Computed values

HSE06 (relaxed in HSE06) + transition-state theory with r2SCAN prefactors predicts that interstitial H in amorphous In-Sn oxide (In:Sn = 9:1) (153-atom sample no. 6) (remark: a learned potential made the glass; the activation energy is too high, to judge by measurements on In-Ga-Zn oxides) has an activation energy for defect diffusion (charge +1, 100–400 °C) of 1.42 eV and a log10 of the pre-exponential factor of the diffusion coefficient in cm²/s, q = +1, from 100 to 400 °C of -0.9.